DFT results

## Mo₇CrN₈ [P3m1], point defect W_Mo (site 3 of 3), site fraction 1/14
HSE results
remark: doubtful: it includes the strain energy of another functional's geometry
substitution energy: 0.4 eV

## Nb2Te [P4/nmm], neutral Nb vacancy (13-fold site), 24-atom cell, Te-rich
HSE06+D3(BJ) results
remark: doubtful: it includes the strain energy of another functional's geometry
defect formation energy: 2.0 eV